crystal  symmetry  case  functional  remark  DOS within ~0.4 eV of E_F [states/eV per atom]
tetragonal CaRh₂P₂  I4/mmm  -  BEEF-vdW  -  0.534
Ba3Ta4O12  Im-3m  Nb substituting for Ta, 1 in 8  PBEsol  -  0.169
hexagonal MgHfPd₂  P6₃/mmc  Au-on-Pd substitution, site fraction 1/16  r2SCAN+SOC  -  0.564
monoclinic Mg₄Pd₃Cu  C2/m  -  HSE06  -  0.303
ScAgGa  P31m  neutral Sc-on-Ga antisite, 27-atom cell  r2SCAN  -  0.497
cubic TaRhNi₄  F-43m  neutral Rh antisite on the Ni site, 24 atoms/cell  r2SCAN  -  1.011
rhombohedral Ca₂IrRh₃  R-3m  Pt-on-Ir substitution, site fraction 1/4  r2SCAN+rVV10  -  0.942
rhombohedral Y₄Cu₂ZnGa  R-3m  Sn-on-Ga substitution, site fraction 1/4  r2SCAN  -  0.685
orthorhombic CaLaNi₄In₂  Pmm2  neutral La-site vacancy, 32 atoms/cell  PBEsol  -  0.807
trigonal Pd₂In₃  P-3m1  Re-on-Pd substitution, site fraction 1/12  PBEsol  doubtful  0.347
tetragonal Mg₂WRh₃  P4/mmm  Ru-on-Rh substitution (next to 8 Mg and 4 Rh), site fraction 1/12  rev-vdW-DF2  -  0.707
tetragonal LaIr₂Zn₂B  P4/mmm  neutral La-site vacancy, 24 atoms/cell  LDA  -  0.357